MgAg2SiSe2S2 (Pc)
functional: WC
remark: doubtful: it includes the strain energy of another functional's geometry
enthalpy of mixing ΔH_mix from the Pmn21 end members MgAg2SiSe4 and MgAg2SiS4: 3.626 meV per atom